Computed values

Calculations on Ta2Hf3Ba4Cs2O16 (I4/mmm, No. 139) with DFT-r2SCAN yield an E_f of -3.3 eV atom⁻¹. Calculations on Mg2HgTe3 (Cc) with DFT-HSE06 yield a calculated minimum direct band gap of 2.07 eV and a calculated Eg (with SOC) of 1.79 eV. Calculations on GaAc2N3 (Cmc21, No. 36) with DFT-HSE06 yield a calculated VBM–CBM gap of 1.2 eV. With r2SCAN+rVV10, we obtain for Zn3Hg3Se4S2 (P-4m2, No. 115) a mean atomic volume of 24 A^3/atom. Calculations on GaAuIr (P4mm, No. 99) with DFT-r2SCAN yield a mean atomic volume of 15 A^3/atom. Calculations on the (001) surface of Hf2Pt2Cu2InAl (P-4m2) with DFT-r2SCAN yield a surface formation energy of 1.9 J m⁻². With r2SCANh, we obtain for Ta7La7LiIO32 (P1, No. 1) an E_f of -3.2 eV atom⁻¹. Calculations on TlSe-type thallium indium diselenide with the study of doping limits (r2SCAN+rVV10, against HSE06's band edges) yield an E_CBM − E_pin for n-type doping of -0.22 eV. Calculations on Al5Nb2HfMgSc (R-3m, No. 166) with DFT-PBEsol yield a mean atomic volume of 17 A^3/atom. Calculations on NiH3F6 (P-1, No. 2) with r2SCAN+U yield a modulus of rigidity of 6 GPa and an elastic modulus of 16 GPa. With HSE06+D3, we obtain for In3P3Se4S8 (C2) a calculated minimum direct band gap of 3.20 eV. Calculations on GaTi2O (P63/mmc, No. 194) with DFT-r2SCAN yield a mean atomic volume of 13 A^3/atom. In experiments on SnCoNb (F-43m), the density is 8.51 g/cm³ (half-Heusler, polycrystal, 99.86% dense, spark plasma sintered, Archimedes). With DFT-r2SCAN, we obtain for half-Heusler SnCoNb a density of 8.62 g/cm^3, a decomposition energy ΔEd (compound minus competing phases) of -155 meV per atom and an energy of cohesion of 5.07 eV atom⁻¹. With DFT-r2SCAN, we obtain for gallium(II) sulfide (GaS) (R3m, No. 160) a modulus of rigidity of 17 GPa and an elastic modulus of 42 GPa. With DFT-HSE06, we obtain for TaTiCuO5 (Pnma, No. 62) a calculated minimum direct band gap of 2.72 eV. Calculations on Al2GaSb3 (Pmn21, No. 31) with r2SCAN+rVV10 yield a mean atomic volume of 29 A^3/atom.